First-principles data

- a free-standing (011) film of 5 cation layers cut from non-polar orthorhombic (Pbcn) Hf0.5Zr0.5O2, indexed on a 4.9 × 5.7 × 5.2 Å cell, Hf and Zr in alternate planes, bare: HSE06 on r2SCAN+rVV10 geometries (remark: not checked against measurements) energy of the crystal that it was cut from relative to the bulk monoclinic (P21/c) phase 84.1 meV per cation
- free-standing (112) slab of tetragonal (P42/nmc) HfO2 with 16 cation layers, indexed on a 3.6 × 3.6 × 5.2 Å cell, bare, held to its symmetry: LDA on r2SCAN+rVV10 geometries (remark: not checked against measurements) energy of the crystal that it was cut from relative to the bulk monoclinic (P21/c) phase 114.6 meV per cation
- slab model of the orthorhombic Pca21 ZrO2 (011) surface (free-standing, 8 cation layers), polar axis c, with 2 H2O taken up on each face per 38 Å² cell: LDA on r2SCAN+rVV10 geometries (remark: not checked against measurements) energy of the crystal that it was cut from relative to the bulk monoclinic (P21/c) phase 40.1 meV per cation